Computed values

- Gd<sub>2</sub>Sb(110) surface (I4/mmm, No. 139): r2SCAN+rVV10 electron work function 3.42 eV
- ScHfSb (I4/mmm, No. 139): r2SCAN+rVV10 K<sub>0</sub> 96 GPa
- euclase (BeAlSiO<sub>4</sub>(OH)): HSE06 computed lowest direct bandgap 7.67 eV
- Ti3TaN2 (Cmcm), (100) surface: r2SCAN surface formation energy 2.52 J/m²
- Ho<sub>2</sub>O<sub>2</sub>Se (P-3m1, No. 164): r2SCAN calculated density 8.67 g cm⁻³, energy relative to the most stable decomposition products -93 meV/atom
- perite PbBiO<sub>2</sub>Cl: r2SCAN+rVV10 calculated density 8.31 g cm⁻³, energy relative to the most stable decomposition products -73 meV/atom, cohesive energy (E<sub>coh</sub>) 3.99 eV per atom; vs experimental value: density = 8.24 g/cm³ (perite, X-ray cell)
- beta-Si<sub>3</sub>N<sub>4</sub>, O interstitial (O<sub>i</sub>): r2SCAN, against HSE06's band edges donor ionisation energy (E<sub>C</sub> − E<sub>D</sub>) 4.84 eV, acceptor ionization energy 1.68 eV, deepest defect energy level (above the VBM or below the CBM, whichever is closer) 2.59 eV
- RaMn<sub>23</sub>F<sub>48</sub> (P1, No. 1): r2SCAN+U enthalpy of formation -2.98 eV per atom
- TiCoGa (P-62m, No. 189): r2SCAN average volume per atom 13.4 Å^3/atom
- Nb<sub>6</sub>PtCu(221) surface (Pm-3, No. 200): r2SCAN electron work function 3.92 eV
- GaTi<sub>8</sub>N<sub>4</sub> (I4/m, No. 87), tungsten dissolved at low concentration: r2SCAN W solution enthalpy -0.15 eV, solution energy of W at the solubility limit -0.12 eV, ΔV<sub>rel</sub>(W) -0.7 Å^3
- CuNi<sub>8</sub>Rh<sub>15</sub>O<sub>32</sub> (Cm, No. 8): r2SCAN+U enthalpy of formation -1.00 eV per atom